compound; symmetry; system; method; remark; result
IrNiSr6; C2/m; -; r2SCAN+rVV10; -; "interlayer d-spacing of the bulk 6.36 angstrom; closest atomic contact between neighboring layers 4.36 angstrom"
CaSeSrTe; R3m; F_Te; HSE; -; "(+1/0) level relative to the valence band maximum 2.31 eV; (+1/0) level's depth below the conduction band minimum 0.11 eV"
N2SeZr2; P63/mmc; As_Se, at the chemical potential limit most favorable to the defect; r2SCAN with HSE06 band edges; -; "defect formation energy ΔHD,q (q = +1, EF = EV) 0.64 eV; defect formation energy ΔHD,q (q = 0, EF = EV) 0.66 eV; defect formation energy ΔHD,q (q = -1, EF = EV) 1.09 eV"
cubic HfO7V2; Pa-3; Al_Hf; DD-RSH-CAM; further charges may be stable; "(0/-1) level relative to the valence band maximum 2.37 eV; (0/-1) level's depth below the conduction band minimum 3.71 eV"
PtTe4V; P2/m; -; r2SCAN+rVV10; -; "layer thickness d (between outermost atomic centres) 3.26 angstrom; interlayer d-spacing of the bulk 5.76 angstrom; closest atomic contact between neighboring layers 3.61 angstrom"
GeHgSe4Sr; Ama2; (110) face, 2 Se termination above 2 Se and Hg; r2SCAN+rVV10; -; isotropic part of the surface stress tensor (positive for tension) 0.7 N/m
GdV2Al20; Fd-3m; (100) surface, ending in Gd (out of GdAl4) over 4 Al; r²SCAN; -; vacuum work function 3.76 eV
rocksalt BiSc; Fm-3m; neutral V_Bi, Bi-rich limit; r2SCAN+rVV10; -; E_f 3.20 eV
Bi2SSe2; R3m; Se_S; r2SCAN+rVV10 with HSE06 band edges; "further charges may be stable; Its formation energy is below zero at every Fermi level, so either the crystal takes up this defect in bulk, or a competing phase that would limit it isn't listed"; "zero-phonon energy for electron capture at a centre of charge +4 0.58 eV; lattice relaxation energy for electron capture by the +4 charge state 0.46 eV; avg. phonon energy (e⁻ capture at q = +4) 18 meV; lower-bound estimate of the Huang–Rhys parameter S for electron trapping in charge state +4 25.0; classical activation energy for non-radiative electron capture by a centre of charge +4 0.01 eV"
MnNbO4; C2/m; (100) face, O termination above Nb, from the bulk band edges; r2SCAN+U; -; ionization potential (IP) 8.13 eV
Ba4CoNbO8; Cmmm; (010) face, O termination above Ba2O; r2SCAN+U; -; displacement of surface oxygen atoms away from the middle of the slab -0.02 angstrom
CdMgTe4Zn2; I-42m; (102) face, CdMgTe4Zn2 termination above CdMgTe4Zn2; r2SCAN+rVV10; -; isotropic part of the surface stress tensor (positive for tension) 0.2 N/m
Cu2HgSeSiTe3; Cm; V_Te, Wyckoff site 2a, x = 0.64, y = 0, z = 0.21; DD-RSH-CAM; -; "(0/-1) level relative to the valence band maximum 0.65 eV; (0/-1) level's depth below the conduction band minimum 0.24 eV"
CsHoTe3Zn; Cmcm; Ba_Cs; HSE; "further charges may be stable; 4f levels left out"; "(+1/-1) level relative to the valence band maximum 1.95 eV; (+1/-1) level's depth below the conduction band minimum 0.12 eV"
Cl4NaOTa; C2; -; r2SCAN+rVV10; -; calculated VBM–CBM gap 3.18 eV
HfS2; R-3m; neutral V_Hf, Hf-rich limit; r2SCAN+rVV10; -; net magnetic moment change Δμ 0.0 μ_B
B5IO9Ra2; Pnn2; V_B, crystallographic site 4c, frac. coords. [0.26, 0.99, 0.13]; r2SCAN with HSE06 band edges; further charges may be stable; "number of unpaired electrons in the +2 charge state 1; number of unpaired electrons in the +1 charge state 0.00; number of unpaired electrons in the 0 charge state 1; number of unpaired electrons in the -1 charge state 0.00; number of unpaired electrons in the -3 charge state 0.00"
Cd3Se2S; Cc; interstitial H; HSE; -; "(+1/0) level relative to the valence band maximum 1.67 eV; (+1/0) level's depth below the conduction band minimum 0.02 eV"
SrCaSi; Pnma; Li on Ca's site, in the growth that favours it most; r2SCAN with HSE06 band edges; -; "defect formation energy ΔHD,q (q = 0, EF = EV) 0.81 eV; defect formation energy ΔHD,q (q = -1, EF = EV) 0.82 eV"
HfO4Ti; I41md; (110) face, 2 O termination above HfTi; r²SCAN; -; calculated band gap energy at the crystal face 2.78 eV
LiNbO3-type O3TiZn; R3c; Al_Ti; r2SCAN with HSE06 band edges; further charges may be stable; "(0/-1) level relative to the valence band maximum 0.64 eV; (0/-1) level's depth below the conduction band minimum 3.93 eV"
BaH3NaPd; P63/mmc; V_Na, reservoirs: phases into which the host would decompose; r2SCAN with HSE06 band edges; -; "defect formation energy ΔHD,q (q = +3, EF = EV) 1.22 eV; defect formation energy ΔHD,q (q = +2, EF = EV) 1.01 eV; defect formation energy ΔHD,q (q = +1, EF = EV) 0.73 eV; defect formation energy ΔHD,q (q = 0, EF = EV) 1.34 eV; defect formation energy ΔHD,q (q = -1, EF = EV) 2.03 eV"
N8O6P6Sr3; P-3; Si_N, 6g position (0.03, 0.33, 0.39), host decomposition products as atomic reservoirs; r2SCAN with HSE06 band edges; -; "defect formation energy ΔHD,q (q = +3, EF = EV) 2.33 eV; defect formation energy ΔHD,q (q = +2, EF = EV) 2.88 eV; defect formation energy ΔHD,q (q = +1, EF = EV) 4.01 eV; defect formation energy ΔHD,q (q = 0, EF = EV) 6.59 eV; defect formation energy ΔHD,q (q = -1, EF = EV) 9.72 eV"
low quartz (O2Si); -; Mg_Si-H_i pair; HSE; "Mg_Si–H_i(-3) is lower with its parts further apart; the host may rearrange around Mg_Si–H_i(-3); Mg_Si–H_i(-3) may not be converged"; pairing energy (positive = bound) for EF at the CBM -1.38 eV